Calculated properties

- LiAgRa2F6 in #225, share: 37: PBE0 with 37% exact exchange PBE0 band gap with 37% exact exchange 6.59 eV